{"formula": "Mg2ZrN2", "sg": "P-3m1, trigonal", "xc": "DFT-r2SCAN", "r2SCAN electron-phonon resistivity at 300 K in the lowest-resistivity direction, including any SOC correction [μΩ cm]": 11.92}
{"formula": "Gd4Sc4W3MoO24", "sg": "P1, triclinic", "xc": "DFT-r2SCAN", "remark": "the magnetic order is undecided", "largest atom-resolved magnetic moment [μB]": 6.87, "saturation magnetization [T]": 0.00, "energy change from FM to the most stable non-FM ordering [meV per magnetic atom]": -1}
{"formula": "PbPoSe3", "sg": "R3m", "xc": "r2SCAN+rVV10", "magnetic moment [Bohr magnetons per atom]": 0.00}
{"formula": "Cu3SeS2", "sg": "Imm2", "case": "start: r²SCAN", "xc": "G0W0@r2SCAN", "inelastic lifetime τ of 2 eV holes in the G0W0 approximation [fs]": 2.2, "hole λ_inel (2 eV, G₀W₀) [nm]": 0.5, "hot-electron inelastic mean free path at 5 eV calculated with G0W0 [nm]": 4.5}